DFT results

Cs6Sn2Bi3Sb3 (P1) was studied in DFT-r2SCAN, where its DOS near E_F (about ±0.4 eV) equals 0.142 states/eV per atom and its mixing energy relative to Cs3SnSb3 and Cs3SnBi3 in the Cm structure equals 4.61 meV/atom.

Lithium at the aluminum position in Pt2CuAl (P4/mmm) (25% Li substitution) was studied in DFT (LDA), where its DOS near E_F (about ±0.4 eV) equals 0.394 states/eV per atom.